DFT results

When a surface Mg atom (bonded to 5 O, and to Cl of the adsorbate; 0.1 Å above the adsorbate-free surface's top heavy atom; one of 3 alike) beside intact adsorbed SiHCl3 on clean (100)-oriented MgO surface (coverage 0.71 per nm²) is calculated with HSE06 ΔSCF on r²SCAN+rVV10 geometries (remark: its lab check passed, but had no case like this; its calibration, in a metal, may not carry over; a bond of the surface opens), the Mg 2p3/2 binding energy (referenced to the vacuum level of the adsorbate-free surface, calibrated to one measured line) is 53.94 eV.